Computed values

When the oxidation by aqueous ClO⁻ of the Si-Si bond at a (100)-like Si(OH)F-Si edge site of the H-terminated Si10 cage model of silicon (3 further explicit waters, etchant at 1 mol/L, an alternative to the lowest path found, one-step oxidation) is calculated with PBE0-D3(BJ)/SMD//B3LYP-D4 (remark: this method missed its lab check; only the oxidant's O transfer was searched, and its Cl transfer may be much faster), the Gibbs energy barrier at 25 °C (largest rise from the reactants or any minimum reached first) is 40.7 kJ/mol.
When aqueous PAA/HF oxidation of the Si-H bond, with Si(SiH3)2(OH)-H as a cluster model of silicon (3 further explicit waters, etchant at 1 mol/L, its parts already together, multistep oxidation) is calculated with r2SCAN-D4/SMD//B3LYP-D4 (remark: this method missed its lab check), the Gibbs energy barrier at 25 °C (largest rise from the reactants or any minimum reached first) is 58.2 kJ/mol and the log10 of the Eyring rate per bond in s⁻¹ (25 °C, 1 mol/L of preassociated etchant) is 2.6.